DFT results

crystal & space group & case & functional & remark & result \\
\hline
HfZr$_{4}$TiSi$_{4}$ & P4/m & neutral Zr vacancy, 30-atom supercell, referenced to the pure elements & SCAN+rVV10 & doubtful: it includes the strain energy of another functional's geometry & formation enthalpy 4.42 eV \\
CaRh$_{6}$As$_{4}$ & P$\bar{6}$m2 & substitutional Zn impurity at the As site (9-fold site), 1/12 substitution & SG4 & doubtful: it includes the strain energy of another functional's geometry & energy of substitution 1.10 eV \\
Ge$_{3}$Si$_{6}$C & R3m & - & SevenNet-l3i5 (machine-learned potential) & - & formation energy 0.21 eV atom⁻¹ \\
chalcopyrite ZnSiAs$_{2}$ & - & substitutional Ru impurity at the Si site, 1/8 substitution & PET-OMat-S (machine-learned potential) & - & energy of substitution 1.70 eV \\
Mg$_{3}$Sc$_{9}$O$_{2}$ & P$\bar{3}$m1 & - & LDA & - & mean density of states in a window of roughly ±0.4 eV centred on E$_{F}$ 0.999 states/eV per atom \\
Sc$_{2}$CuS$_{2}$Te$_{2}$O$_{14}$ & P$\bar{1}$ & - & optPBE-vdW & doubtful: it includes the strain energy of another functional's geometry & formation energy -1.91 eV atom⁻¹ \\
Fe$_{4}$GaAl$_{3}$ & Pmmm & substitutional Ni impurity at the Fe site (next to 6 Al and 2 Ga), 1/16 substitution & PBEsol & - & mean density of states in a window of roughly ±0.4 eV centred on E$_{F}$ 1.043 states/eV per atom; near-E$_{F}$ spin polarization -52.54 %; total magnetic moment per cell 9.183 μB; maximum local spin moment 1.001 μB \\
CuSn2 & Pnma & (100) surface, 8.0 Å film & r²SCAN & - & surface formation energy 0.59 J m⁻² \\